DFT results

| crystal | system | theory | remark | result |
|---|---|---|---|---|
| NEt3 adsorbed on W(110), with half a layer of O in threefold hollows (2×1) | coverage 0.88 per nm², intact | r2SCAN+rVV10 | - | shortest bond from adsorbate H to surface W 2.24 Å; largest change in C-H bond length on adsorption 0.061 Å; largest change in C-N bond length on adsorption -0.040 Å |
| atomic H adsorbed on bare tetragonal W2N(001), of the β-Mo2N type | coverage 0.68 per nm² | r2SCAN+rVV10 | the surface is metastable, as it has a lower form | shortest bond from adsorbate H to surface W 1.74 Å |
| atomic H adsorbed on bare WC(0001), ending in W | coverage 1.14 per nm² | rev-vdW-DF2 | - | shortest bond from adsorbate H to surface W 1.98 Å |
| SiMe3(NHSiMe3) adsorbed on bare monoclinic WO3(001) | coverage 0.92 per nm², intact | r2SCAN+rVV10 | the gap nearly closes, so it's sensitive to the cell and method; at best metastable, as a reacted form is lower in r2SCAN+rVV10 | shortest bond from adsorbate H to surface W 2.60 Å; shortest hydrogen bond (N-H···O, from the adsorbate's H to the acceptor) 2.26 Å; largest change in Si-C bond length on adsorption 0.020 Å |